Computed values

Experiment gives PbTe (Fm-3m) an ionisation energy of 5 eV (sum of gap and electron affinity).
Q: What does r2SCAN+rVV10 give for the (110) surface of rock-salt PbTe in Fm-3m (11.4 Å film)?
A: The ionization energy is 4.72 eV.